Calculated properties

| formula | system | theory | remark | result |
|---|---|---|---|---|
| F⁻-induced Ge-Ge bond breaking in GeH2(GeH3)-GeH3 (a germanium cluster model) in water | 1 further explicit water, etchant at 1 mol/L, direct path with no adduct | ωB97M-V/C-PCM//B3LYP-D4 | this method missed its lab check; with so few waters the barrier may be far off; ωB97M-V's barriers for Ge and SiGe are far above those from measured etch rates | free energy of activation ΔG_act (25 °C, max. rise from reactants or any prior minimum) 112.3 kJ/mol; log10 k (Eyring, per bond, k in s⁻¹, 25 °C, 1 M etchant) -6.9 |
| Si-O hydrolysis of SiF3-OZr(OH)3(aq) by H2O (Zr silicate cluster) | 3 further explicit waters, in pure water, associative path | PBE0-D3(BJ)/SMD//B3LYP-D4 | this method missed its lab check; the metal has fewer neighbors than in many solids, so may react far more easily than its film; the metal may hold too few waters; forms with a further bridge, which can be much lower, were left out | free energy of activation ΔG_act (25 °C, max. rise from reactants or any prior minimum) 48.5 kJ/mol; base-10 logarithm of the per-bond Eyring rate (s⁻¹) in neat water at 25 °C 4.3 |
| solution-phase oxidation by HO2⁻ of the Si–Ge linkage in Si(OH)3–Ge(SiH3)3 (a cluster mimicking SiGe, with water as solvent) | 3 further explicit waters, etchant at 1 mol/L, multistep oxidation | PBE0-D3(BJ)/SMD//B3LYP-D4 | this method missed its lab check; another path, with a much lower barrier, may be taken instead; ωB97M-V's barriers for Ge and SiGe are far above those from measured etch rates | free energy of activation ΔG_act (25 °C, max. rise from reactants or any prior minimum) 41.4 kJ/mol; log10 k (Eyring, per bond, k in s⁻¹, 25 °C, 1 M etchant) 5.5 |
| the aqueous cleavage of the Si-N bond of Si(NH2)2(OH)-N(SiH3)2 (a cluster model of silicon nitride) by two HF | 3 further explicit waters, etchant at 1 mol/L, its parts already together, associative path | ωB97M-V/C-PCM//B3LYP-D4 | this method missed its lab check; probably overstates the barrier, as another protonated group would leave first; ωB97M-V's Si-N barriers are far below those from measured etch rates | free energy of activation ΔG_act (25 °C, max. rise from reactants or any prior minimum) 73.2 kJ/mol; log10 of the Eyring rate constant per bond (s⁻¹) at 25 °C and 1 M preassociated etchant 0.0 |
| the aqueous cleavage of the Hf-O bond of Hf(OH)F2-OHf(OH)3 (a cluster model of HfO2) by OH⁻ | 3 further explicit waters, etchant at 1 mol/L, hydrolysis | r2SCAN-D4/SMD//B3LYP-D4 | this method missed its lab check; the metal has fewer neighbors than in many solids, so may react far more easily than its film; the metal may hold too few waters; ωB97M-V's barriers on metals are below measured ones; forms with a further bridge, which can be much lower, were left out | free energy of activation ΔG_act (25 °C, max. rise from reactants or any prior minimum) 59.9 kJ/mol; log10 k (Eyring, per bond, k in s⁻¹, 25 °C, 1 M etchant) 2.3 |
| NH2O⁻-mediated Ge–Si bond scission in the SiGe model cluster GeH2(OH)-SiH3 in water | 3 further explicit waters, etchant at 1 mol/L, associative path | LC-ωPBE-D3(BJ)/SMD//B3LYP-D4 | this method missed its lab check; ωB97M-V's barriers for Ge and SiGe are far above those from measured etch rates | free energy of activation ΔG_act (25 °C, max. rise from reactants or any prior minimum) 97.2 kJ/mol; log10 k (Eyring, per bond, k in s⁻¹, 25 °C, 1 M etchant) -4.2 |
| aqueous cleavage of the Si-Si bond of SiH2-SiH2 in the ring SiH2(SiH2)4 (a cluster model of amorphous silicon) by HF | 3 further explicit waters, etchant at 1 mol/L, direct path with no adduct | ωB97M-V/SMD//B3LYP-D4 | this method missed its lab check | free energy of activation ΔG_act (25 °C, max. rise from reactants or any prior minimum) 103.5 kJ/mol; log10 k (Eyring, per bond, k in s⁻¹, 25 °C, 1 M etchant) -5.3; log_10 of the per-bond second-order Eyring rate constant (M⁻¹ s⁻¹) at 25 °C in the dilute limit -5.3 |
| rupture of the Si–O bond of Si(OSiH3)3-OH (a molecular model of SiO2) by H2PO4⁻-assisted water attack in aqueous medium | 3 further explicit waters, etchant at 1 mol/L, associative path | ωB97M-V/SMD//B3LYP-D4 | this method missed its lab check | free energy of activation ΔG_act (25 °C, max. rise from reactants or any prior minimum) 56.1 kJ/mol; log10 k (Eyring, per bond, k in s⁻¹, 25 °C, 1 M etchant) 3.0; log_10 of the per-bond second-order Eyring rate constant (M⁻¹ s⁻¹) at 25 °C in the dilute limit 3.0 |
| wet-chemical oxidation of SiGe by aqueous H2O2 as modeled at the Si-Si bond of the Si(OH)3-Si(SiH3)2GeH3 cluster | 3 further explicit waters, etchant at 1 mol/L, multistep oxidation | LC-ωPBE-D3(BJ)/SMD//B3LYP-D4 | this method missed its lab check | free energy of activation ΔG_act (25 °C, max. rise from reactants or any prior minimum) 128.6 kJ/mol; log10 k (Eyring, per bond, k in s⁻¹, 25 °C, 1 M etchant) -9.7 |
| aqueous Si-N bond-breaking etch reaction between two HF molecules and the SiF3-N(SiH3)2 cluster model of SiN_x | 3 further explicit waters, etchant at 1 mol/L, its parts already together, an alternative to the lowest path found, associative path | PBE0-D3(BJ)/SMD//B3LYP-D4 | this method missed its lab check; ωB97M-V's Si-N barriers are far below those from measured etch rates | free energy of activation ΔG_act (25 °C, max. rise from reactants or any prior minimum) 44.0 kJ/mol |
| aqueous cleavage of the Al-O bond of [Al(OH)3-OSi(OH)3]⁻ (a cluster model of a silicate of Al) by H2O2 (keeping its O-O bond) | 3 further explicit waters, etchant at 1 mol/L, a path on which the metal first binds the new group | ωB97M-V/C-PCM//B3LYP-D4 | this method missed its lab check; the metal has fewer neighbors than in many solids, so may react far more easily than its film; the metal may hold too few waters; ωB97M-V's barriers on metals are below measured ones; forms with a further bridge, which can be much lower, were left out | free energy of activation ΔG_act (25 °C, max. rise from reactants or any prior minimum) 73.8 kJ/mol; log10 k (Eyring, per bond, k in s⁻¹, 25 °C, 1 M etchant) -0.1 |
| aqueous Si-O bond breaking by two HF etchant molecules in the Si(CH3)2(OH)-OSiH3 cluster model of low-k carbon-doped oxide | 3 further explicit waters, etchant at 1 mol/L, its parts already together, associative path | r2SCAN-D4/SMD//B3LYP-D4 | this method missed its lab check | free energy of activation ΔG_act (25 °C, max. rise from reactants or any prior minimum) 71.7 kJ/mol; log10 of the Eyring rate constant per bond (s⁻¹) at 25 °C and 1 M preassociated etchant 0.2 |
| reaction of H3O⁺(aq) with the GeO2 model cluster Ge(OGeH3)2(OH)-OGeH3 that hydrolyzes the Ge–O bond | 3 further explicit waters, etchant at 1 mol/L, associative path | ωB97M-V/SMD//B3LYP-D4 | this method missed its lab check; probably too high, as the hydronium must stay beside the bond | free energy of activation ΔG_act (25 °C, max. rise from reactants or any prior minimum) 45.0 kJ/mol; log10 k (Eyring, per bond, k in s⁻¹, 25 °C, 1 M etchant) 4.9; log_10 of the per-bond second-order Eyring rate constant (M⁻¹ s⁻¹) at 25 °C in the dilute limit 4.9 |
| aqueous cleavage of the Ge-H bond of GeH2(GeH3)-H (a cluster model of germanium) by HF with H3O⁺ | 3 further explicit waters, etchant at 1 mol/L, its parts already together, direct path with no adduct | ωB97M-V/C-PCM//B3LYP-D4 | this method missed its lab check; ωB97M-V's barriers for Ge and SiGe are far above those from measured etch rates | free energy of activation ΔG_act (25 °C, max. rise from reactants or any prior minimum) 146.6 kJ/mol; log10 of the Eyring rate constant per bond (s⁻¹) at 25 °C and 1 M preassociated etchant -12.9 |
| aqueous cleavage of the Si-C bond of SiF3-CH2SiH3 (a cluster model of SiC or SiCO) by water (helped by NH3) | 3 further explicit waters, etchant at 1 mol/L, associative path | ωB97M-V/SMD//B3LYP-D4 | this method missed its lab check | free energy of activation ΔG_act (25 °C, max. rise from reactants or any prior minimum) 135.2 kJ/mol; log10 k (Eyring, per bond, k in s⁻¹, 25 °C, 1 M etchant) -10.9; log_10 of the per-bond second-order Eyring rate constant (M⁻¹ s⁻¹) at 25 °C in the dilute limit -7.7 |
| acid hydrolysis of the Ge–O bond in Ge(OH)3-OSiH3 (a cluster model of SiGe oxide) with aqueous H3O⁺ | 2 further explicit waters, etchant at 1 mol/L, an alternative to the lowest path found, associative path | LC-ωPBE-D3(BJ)/SMD//B3LYP-D4 | this method missed its lab check; probably too high, as the hydronium must stay beside the bond | free energy of activation ΔG_act (25 °C, max. rise from reactants or any prior minimum) 65.4 kJ/mol |